{"compound": "CuBO2", "space_group": "C2/c", "method": "HSE06+BSE", "binding energy of the lowest Q = 0 exciton [eV]": 1.036, "optical gap (lowest bright exciton) [eV]": 2.666, "refractive index at λ = 589 nm from the Bethe–Salpeter equation": 2.076}
{"compound": "cristobalite-type BAsO4", "space_group": "I-4", "system": "-2.4% biaxial strain in the (110) plane", "method": "G0W0+BSE", "binding energy of the lowest Q = 0 exciton [eV]": 1.681, "optical gap (lowest bright exciton) [eV]": 6.733, "refractive index at λ = 589 nm from the Bethe–Salpeter equation": 1.721, "experiment": "unstrained BAsO4 (tetragonal, I-4): refractive index 1.68 (at 589 nm)"}